First-principles data

rev-vdW-DF2 gives CCHO adsorbed on the Ir (111) facet a shortest C–Ir bond length between adsorbate and surface of 2.02 Å, a C-C bond length of the adsorbed species of 1.49 Å, a C-H bond length of the adsorbed species of 1.12 Å and a C-O bond length of the adsorbed species of 1.21 Å.
rev-vdW-DF2 gives the adsorbate cyclo[CH2CH2CH2CH2CH2CH2CH2CH] on an IrAl(110) slab with Al and Ir both in the terminating layer a shortest C–Ir bond length between adsorbate and surface of 2.22 Å, a longest C-C bond length in the adsorbate of 1.55 Å and a C-H bond length of the adsorbed species of 1.15 Å.